Calculated properties

We ran HSE06 on a neutral Co-on-Ga antisite in HfCo2Ga [Fm-3m] (32-atom cell, from the pure elements) (remark: doubtful: it includes the strain energy of another functional's geometry) and found that its formation energy is 0.1 eV.